When MgPdInSn (P3m1) is calculated with PBEsol, the bulk resistivity at room temperature is 13.7 micro-ohm cm.
We ran PBEsol on MoRu₂Ni (P6̄m2) (6 GPa) and found that its bulk resistivity at room temperature is 22.2 micro-ohm cm.
We ran r2SCAN on Hf₂NiAu (P4mm) and found that its bulk resistivity at room temperature is 21.6 micro-ohm cm.
When CuAg (Pmmn) is calculated with PBEsol, the bulk resistivity at room temperature is 2.9 micro-ohm cm.
When Hf₄BN₃ (Pm3̄m) is calculated with PBEsol, the bulk resistivity at room temperature is 17.8 micro-ohm cm.
When NiZnGe (P4/nmm) is calculated with r2SCAN, the bulk resistivity at room temperature is 14.9 micro-ohm cm.
When Ti₂MoPd₃Ge₃ (Amm2) is calculated with r2SCAN (remark: doubtful), the bulk resistivity at room temperature is 368.1 micro-ohm cm.
When Ti3InO (Cmmm) is calculated with r2SCAN, the bulk resistivity at room temperature is 59.6 micro-ohm cm.
We ran PBEsol on NbO-type tungsten mononitride and found that its bulk resistivity at room temperature is 16.3 micro-ohm cm.
When BaRh₂Cu (R3̄m) is calculated with r2SCAN, the bulk resistivity at room temperature is 58.0 micro-ohm cm.
We ran PBEsol on PtNiCu2 (P4/mmm) and found that its bulk resistivity at room temperature is 6.6 micro-ohm cm.
When LaNiZnSi (R3m) is calculated with r2SCAN, the bulk resistivity at room temperature is 42.5 micro-ohm cm.
When YRhPtPd (Pmmm) (in the unit cell of ScRhPtPd) is calculated with r2SCAN, the bulk resistivity at room temperature is 14.5 micro-ohm cm.
When LaAuCu₄ (F4̄3m) is calculated with r2SCAN, the bulk resistivity at room temperature is 27.8 micro-ohm cm.
Measurements on Ni0.5Rh0.5 (alloy, Fm-3m) find a resistivity of 40.9 μΩ cm. When RhNi (P4/mmm) is calculated with r2SCAN, the bulk resistivity at room temperature is 7.1 micro-ohm cm.
We ran PBEsol on Ta2Nb2Ru (I4/mmm) and found that its bulk resistivity at room temperature is 10.8 micro-ohm cm.
When Sr₂Pt₃Sn (R3̄m) (in the unit cell of Sr₂Rh₃Sn) is calculated with PBEsol, the bulk resistivity at room temperature is 17.9 micro-ohm cm.
When Ba₂PtCu (Amm2) is calculated with PBEsol, the bulk resistivity at room temperature is 32.2 micro-ohm cm.
Experiment gives ZrGe2 (orthorhombic, Cmcm) a resistivity of 126 μΩ cm. We ran PBEsol on ZrGe₂ (zirconium digermanide) (Fddd) and found that its bulk resistivity at room temperature is 15.1 micro-ohm cm.
We ran r2SCAN on Zr₆CB₅ (P4/mmm) and found that its bulk resistivity at room temperature is 12.4 micro-ohm cm.
We ran PBEsol on Sc₂TeS (R3̄m) and found that its bulk resistivity at room temperature is 55.6 micro-ohm cm.
We ran r2SCAN on TiNbTaC₃ (Imm2) and found that its bulk resistivity at room temperature is 18.8 micro-ohm cm.
When V4ZnC2Sb (P-6m2) is calculated with r2SCAN (remark: doubtful), the bulk resistivity at room temperature is 119.0 micro-ohm cm.
We ran PBEsol on Nb₂InC (niobium indium carbide) (R3̄m) and found that its bulk resistivity at room temperature is 22.3 micro-ohm cm.
When Sr₂TiAlO₆ (Fm3̄m) (in the unit cell of Sr₂ZrAlO₆) is calculated with r2SCAN, the bulk resistivity at room temperature is 54.2 micro-ohm cm.
In experiments on unstrained Mo (Im-3m), the resistivity is 5.2 μΩ cm (bulk). When Mo (molybdenum) (ε_biax = -1.6% in the (110) plane) is calculated with r2SCAN, the bulk resistivity at room temperature is 5.1 micro-ohm cm.
We ran PBEsol on TiTaAlC (P-6m2) and found that its bulk resistivity at room temperature is 20.1 micro-ohm cm.
We ran PBEsol on HfZr₂TiN₂ (Amm2) and found that its bulk resistivity at room temperature is 30.6 micro-ohm cm.
When Sr₂Ag (I4/mmm) is calculated with r2SCAN, the bulk resistivity at room temperature is 19.8 micro-ohm cm.
We ran r2SCAN on RhPdCu₆ (P4/mmm) (in the unit cell of RhNiCu₆) and found that its bulk resistivity at room temperature is 6.1 micro-ohm cm.
When Ag₄Si (Cmmm) is calculated with r2SCAN, the bulk resistivity at room temperature is 12.5 micro-ohm cm.
We ran PBEsol on SrMgAg (I4/mmm) and found that its bulk resistivity at room temperature is 14.2 micro-ohm cm.